First-principles data

We ran r2SCAN meta-GGA on Sc5PdGa4 [P4/mmm] and found that its stiffness matrix element C33 is 108.6 GPa, its stiffness matrix element C44 is 65.14 GPa, its polycrystalline Poisson's ratio ν (Hill average) is 0.312, its polycrystalline longitudinal elastic wave velocity v_l is 5.049 km s⁻¹, its polycrystalline transverse sound velocity is 2.637 km s⁻¹ and its Debye temperature from elastic constants is 331.9 K.
We ran GGA-PBEsol on Cd6Ni [R-3] and found that its stiffness matrix element C33 is 99.01 GPa, its stiffness matrix element C44 is 9.89 GPa, its polycrystalline Poisson's ratio ν (Hill average) is 0.439, its polycrystalline longitudinal elastic wave velocity v_l is 3.146 km s⁻¹, its polycrystalline transverse sound velocity is 1.040 km s⁻¹ and its Debye temperature from elastic constants is 133.2 K.
We ran GGA-PBEsol on W2RuPd2Si4 [P3m1] (on the lattice of W2RuNi2Si4) and found that its stiffness matrix element C33 is 379.7 GPa, its stiffness matrix element C44 is 56.75 GPa, its polycrystalline Poisson's ratio ν (Hill average) is 0.413, its polycrystalline longitudinal elastic wave velocity v_l is 6.023 km s⁻¹, its polycrystalline transverse sound velocity is 2.318 km s⁻¹ and its Debye temperature from elastic constants is 320.3 K.
We ran rVV10 on Sn2SSe [R3m] and found that its stiffness matrix element C33 is 34.88 GPa, its stiffness matrix element C44 is 9.73 GPa and its polycrystalline Poisson's ratio ν (Hill average) is 0.344.
We ran GGA-PBEsol on CoNi2Si4 [R-3m] (lattice fixed to that of PtNi2Si4) and found that its stiffness matrix element C33 is 269.5 GPa, its stiffness matrix element C44 is 86.42 GPa, its polycrystalline Poisson's ratio ν (Hill average) is 0.293, its polycrystalline longitudinal elastic wave velocity v_l is 6.441 km s⁻¹, its polycrystalline transverse sound velocity is 3.487 km s⁻¹ and its Debye temperature from elastic constants is 486.6 K.
We ran r2SCAN meta-GGA on ReMoP2 [P63/mmc] and found that its stiffness matrix element C33 is 513.4 GPa, its stiffness matrix element C44 is 194.1 GPa, its polycrystalline Poisson's ratio ν (Hill average) is 0.267, its polycrystalline longitudinal elastic wave velocity v_l is 6.529 km s⁻¹, its polycrystalline transverse sound velocity is 3.681 km s⁻¹ and its Debye temperature from elastic constants is 502.9 K.
When RbCdCl2Br [P4/mmm] (on the lattice of CsCdCl2Br) is calculated with HSE06 hybrid DFT, the stiffness matrix element C33 is 48.61 GPa, the stiffness matrix element C44 is 10.03 GPa, the polycrystalline Poisson's ratio ν (Hill average) is 0.300, the polycrystalline longitudinal elastic wave velocity v_l is 3.460 km s⁻¹, the polycrystalline transverse sound velocity is 1.849 km s⁻¹ and the Debye temperature from elastic constants is 195.3 K.
We ran r2SCAN meta-GGA on BAlPSb [P-4m2] and found that its stiffness matrix element C33 is 172.5 GPa, its stiffness matrix element C44 is 49.77 GPa, its polycrystalline Poisson's ratio ν (Hill average) is 0.281, its Vickers hardness (empirical model) is 6.926 GPa, its polycrystalline longitudinal elastic wave velocity v_l is 6.072 km s⁻¹ and its polycrystalline transverse sound velocity is 3.352 km s⁻¹.
We ran r2SCAN meta-GGA on CaBi2HfO6 [R3] and found that its stiffness matrix element C33 is 103.8 GPa, its stiffness matrix element C44 is 32.44 GPa, its polycrystalline Poisson's ratio ν (Hill average) is 0.367, its polycrystalline longitudinal elastic wave velocity v_l is 3.750 km s⁻¹, its polycrystalline transverse sound velocity is 1.720 km s⁻¹ and its Debye temperature from elastic constants is 234.5 K.
When Sc4AgNi2Cd [R-3m] is calculated with r2SCAN meta-GGA, the stiffness matrix element C33 is 144.2 GPa, the stiffness matrix element C44 is 30.72 GPa, the polycrystalline Poisson's ratio ν (Hill average) is 0.350, the polycrystalline longitudinal elastic wave velocity v_l is 4.868 km s⁻¹, the polycrystalline transverse sound velocity is 2.337 km s⁻¹ and the Debye temperature from elastic constants is 297.3 K.
We ran optB88-vdW on NaZnP [P-6m2] and found that its stiffness matrix element C33 is 48.36 GPa, its stiffness matrix element C44 is 2.42 GPa and its polycrystalline Poisson's ratio ν (Hill average) is 0.314.
When Pt2Cu2Zn [R-3m] is calculated with GGA-PBEsol, the stiffness matrix element C33 is 304.5 GPa, the stiffness matrix element C44 is 47.62 GPa, the polycrystalline Poisson's ratio ν (Hill average) is 0.342, the polycrystalline longitudinal elastic wave velocity v_l is 4.508 km s⁻¹, the polycrystalline transverse sound velocity is 2.210 km s⁻¹ and the Debye temperature from elastic constants is 311.1 K.
When TaWNb2Si4As4 [I4mm] (lattice fixed to that of TaWNb2Si4P4) is calculated with r2SCAN meta-GGA, the stiffness matrix element C33 is 448.3 GPa, the stiffness matrix element C44 is 128.0 GPa, the polycrystalline Poisson's ratio ν (Hill average) is 0.247, the polycrystalline longitudinal elastic wave velocity v_l is 6.772 km s⁻¹, the polycrystalline transverse sound velocity is 3.927 km s⁻¹ and the Debye temperature from elastic constants is 527.2 K.
When Pd6HfGe4 [P-6m2] is calculated with GGA-PBEsol, the stiffness matrix element C33 is 185.4 GPa, the stiffness matrix element C44 is 72.84 GPa, the polycrystalline Poisson's ratio ν (Hill average) is 0.391, the polycrystalline longitudinal elastic wave velocity v_l is 4.586 km s⁻¹, the polycrystalline transverse sound velocity is 1.942 km s⁻¹ and the Debye temperature from elastic constants is 261.7 K.
We ran r2SCAN meta-GGA on Ni2AgIn2 [P3m1] and found that its stiffness matrix element C33 is 200.3 GPa, its stiffness matrix element C44 is 30.61 GPa, its polycrystalline Poisson's ratio ν (Hill average) is 0.354, its polycrystalline longitudinal elastic wave velocity v_l is 4.228 km s⁻¹, its polycrystalline transverse sound velocity is 2.008 km s⁻¹ and its Debye temperature from elastic constants is 261.9 K.
When AuCoS2 [R-3m] is calculated with GGA-PBEsol, the stiffness matrix element C33 is 371.1 GPa, the stiffness matrix element C44 is 26.01 GPa, the polycrystalline Poisson's ratio ν (Hill average) is 0.339, the polycrystalline longitudinal elastic wave velocity v_l is 4.788 km s⁻¹, the polycrystalline transverse sound velocity is 2.366 km s⁻¹ and the Debye temperature from elastic constants is 312.1 K.
We ran HSE06 hybrid DFT on Hf2Co2Ag [P4/mbm] and found that its stiffness matrix element C33 is 291.0 GPa, its stiffness matrix element C44 is 76.54 GPa, its polycrystalline Poisson's ratio ν (Hill average) is 0.292, its polycrystalline longitudinal elastic wave velocity v_l is 4.531 km s⁻¹, its polycrystalline transverse sound velocity is 2.455 km s⁻¹ and its Debye temperature from elastic constants is 324.4 K.
We ran GGA-PBEsol on Sr4CaCd [P4/mmm] and found that its stiffness matrix element C33 is 17.87 GPa, its stiffness matrix element C44 is 12.74 GPa, its polycrystalline Poisson's ratio ν (Hill average) is 0.285, its polycrystalline longitudinal elastic wave velocity v_l is 2.895 km s⁻¹, its polycrystalline transverse sound velocity is 1.588 km s⁻¹ and its Debye temperature from elastic constants is 150.3 K.
We ran r2SCAN meta-GGA on Ba4Al [I4/m] (lattice fixed to that of Ba4Ga) and found that its stiffness matrix element C33 is 30.56 GPa, its stiffness matrix element C44 is 8.61 GPa, its polycrystalline Poisson's ratio ν (Hill average) is 0.261, its polycrystalline longitudinal elastic wave velocity v_l is 2.348 km s⁻¹, its polycrystalline transverse sound velocity is 1.336 km s⁻¹ and its Debye temperature from elastic constants is 119.1 K.
We ran r2SCAN meta-GGA on ScAlSi2 [P-3m1] and found that its stiffness matrix element C33 is 113.4 GPa, its stiffness matrix element C44 is 46.56 GPa, its polycrystalline Poisson's ratio ν (Hill average) is 0.309, its polycrystalline longitudinal elastic wave velocity v_l is 6.821 km s⁻¹, its polycrystalline transverse sound velocity is 3.583 km s⁻¹ and its Debye temperature from elastic constants is 456.8 K.
When FrCrSe2 [R-3m] is calculated with GGA-PBEsol, the stiffness matrix element C33 is 91.40 GPa, the stiffness matrix element C44 is 29.55 GPa, the max. atomic spin moment m_s is 3.016 μ_B, the polycrystalline Poisson's ratio ν (Hill average) is 0.252, the polycrystalline longitudinal elastic wave velocity v_l is 3.535 km s⁻¹ and the polycrystalline transverse sound velocity is 2.035 km s⁻¹.
We ran r2SCAN meta-GGA on Ni3Mo2Al [P4/mmm] and found that its stiffness matrix element C33 is 293.0 GPa, its stiffness matrix element C44 is 156.5 GPa, its polycrystalline Poisson's ratio ν (Hill average) is 0.299, its polycrystalline longitudinal elastic wave velocity v_l is 6.485 km s⁻¹, its polycrystalline transverse sound velocity is 3.473 km s⁻¹ and its Debye temperature from elastic constants is 498.0 K.
When Zr8NiPtGa2 [P422] is calculated with GGA-PBEsol, the stiffness matrix element C33 is 175.5 GPa, the stiffness matrix element C44 is 29.67 GPa, the polycrystalline Poisson's ratio ν (Hill average) is 0.400, the polycrystalline longitudinal elastic wave velocity v_l is 4.481 km s⁻¹, the polycrystalline transverse sound velocity is 1.831 km s⁻¹ and the Debye temperature from elastic constants is 230.2 K.
When Ru2NiPdSi2 [P4/mmm] is calculated with HSE06 hybrid DFT, the stiffness matrix element C33 is 329.3 GPa, the stiffness matrix element C44 is 85.03 GPa, the polycrystalline Poisson's ratio ν (Hill average) is 0.325, the polycrystalline longitudinal elastic wave velocity v_l is 5.902 km s⁻¹, the polycrystalline transverse sound velocity is 3.008 km s⁻¹ and the Debye temperature from elastic constants is 430.6 K.
When YRh3B2 [P6/mmm] is calculated with GGA-PBEsol, the stiffness matrix element C33 is 336.9 GPa, the stiffness matrix element C44 is 113.7 GPa, the polycrystalline Poisson's ratio ν (Hill average) is 0.279, the polycrystalline longitudinal elastic wave velocity v_l is 6.583 km s⁻¹, the polycrystalline transverse sound velocity is 3.645 km s⁻¹ and the Debye temperature from elastic constants is 516.0 K.
When Sc2LiCu2 [I4/mmm] (lattice fixed to that of Sc2PtCu2) is calculated with GGA-PBEsol, the stiffness matrix element C33 is 134.8 GPa, the stiffness matrix element C44 is 42.48 GPa, the polycrystalline Poisson's ratio ν (Hill average) is 0.322, the polycrystalline longitudinal elastic wave velocity v_l is 5.282 km s⁻¹, the polycrystalline transverse sound velocity is 2.707 km s⁻¹ and the Debye temperature from elastic constants is 360.8 K.
We ran HSE06 hybrid DFT on Sc4RuFe [I422] (under 4 GPa) and found that its stiffness matrix element C33 is 217.1 GPa, its stiffness matrix element C44 is 6.88 GPa, its polycrystalline Poisson's ratio ν (Hill average) is 0.386, its polycrystalline longitudinal elastic wave velocity v_l is 5.405 km s⁻¹, its polycrystalline transverse sound velocity is 2.333 km s⁻¹ and its Debye temperature from elastic constants is 296.9 K.
We ran GGA-PBEsol on Hf2V3Rh [R-3m] and found that its stiffness matrix element C33 is 286.7 GPa, its stiffness matrix element C44 is 79.17 GPa, its polycrystalline Poisson's ratio ν (Hill average) is 0.337, its polycrystalline longitudinal elastic wave velocity v_l is 5.078 km s⁻¹, its polycrystalline transverse sound velocity is 2.517 km s⁻¹ and its Debye temperature from elastic constants is 335.6 K.
When Ca2PdAu3Cd2 [P3m1] is calculated with r2SCAN meta-GGA, the stiffness matrix element C33 is 103.4 GPa, the stiffness matrix element C44 is 24.89 GPa, the polycrystalline Poisson's ratio ν (Hill average) is 0.362, the polycrystalline longitudinal elastic wave velocity v_l is 3.337 km s⁻¹, the polycrystalline transverse sound velocity is 1.554 km s⁻¹ and the Debye temperature from elastic constants is 187.0 K.
We ran DFT-LDA on Mn2Ga2Se5 [P-3m1] (remark: not the ground state) and found that its stiffness matrix element C33 is 63.43 GPa, its stiffness matrix element C44 is 13.86 GPa, its max. atomic spin moment m_s is 3.600 μ_B, its MAE (positive for easy axis) is 0.052 meV atom⁻¹, its K_MCA (> 0 for an easy axis) is 0.403 MJ/m³ and its orbital magnetic moment of the most magnetic element is 0.030 μ_B.
When BaHOBr [P63mc] (on the lattice of SrHOBr) is calculated with GGA-PBEsol, the stiffness matrix element C33 is 102.5 GPa, the stiffness matrix element C44 is 11.56 GPa, the polycrystalline Poisson's ratio ν (Hill average) is 0.408, the polycrystalline longitudinal elastic wave velocity v_l is 3.819 km s⁻¹, the polycrystalline transverse sound velocity is 1.506 km s⁻¹ and the Debye temperature from elastic constants is 188.5 K.
When W8Re [I4/mmm] (on the lattice of Nb8Re) is calculated with GGA-PBEsol, the stiffness matrix element C33 is 401.2 GPa, the stiffness matrix element C44 is 112.8 GPa, the polycrystalline Poisson's ratio ν (Hill average) is 0.269, the polycrystalline longitudinal elastic wave velocity v_l is 4.586 km s⁻¹, the polycrystalline transverse sound velocity is 2.576 km s⁻¹ and the Debye temperature from elastic constants is 331.4 K.